{"compound": "Hg3Pt2Se2Te3", "space_group": "C2/m, no. 12", "method": "DFT (PBEsol)", "average volume per atom [Å3/atom]": 23.4}
{"compound": "Pb3SSeSnTe2", "space_group": "Cm, no. 8", "method": "DFT (PBEsol)", "average volume per atom [Å3/atom]": 29.6}